Computed values

| Compound | Space group | Method | Average volume per atom [Å3/atom] |
|---|---|---|---|
| Cu2GaAsSe4 | I-42m | r2SCAN meta-GGA | 23.1 |
| Ta4CoNi | Cmme | DFT (PBEsol) | 15.1 |
| Al8P5Bi3 | Pm | DFT (PBEsol) | 24.0 |
| NbCo3 | Pmmn | DFT (PBEsol) | 11.7 |
| Cu2HgSiSe2Te2 | Fmm2 | r2SCAN meta-GGA | 25.3 |
| LaNiSi2 | R-3m | PET-OMat-S (machine-learned potential) | 18.3 |
| RuPb2 | I4/mcm | r2SCAN meta-GGA | 21.8 |
| Cd3HgO4 | Pmmm | r2SCAN+D3(BJ) | 13.4 |
| Zn4S3Te | R3m | HSE06 hybrid DFT | 22.1 |
| Pt2AuCu3Pd2 | Fmmm | r2SCAN meta-GGA | 14.2 |
| Ag3Zn6Ga2BO12 | I222 | r2SCAN meta-GGA | 11.9 |
| CsCrSe2 | R3m | r2SCAN meta-GGA | 26.4 |